Computed values

We ran PBEsol on VWO5 (I4mm) and found that its mean density of states in a window of roughly ±0.2 eV centred on E_F is 0.311 states/eV per atom.
We ran r²SCAN on Rb2Pd3Se4 (Fddd) (remark: doubtful: it includes the strain energy of another functional's geometry) and found that its ΔE_f is -0.83 eV atom⁻¹.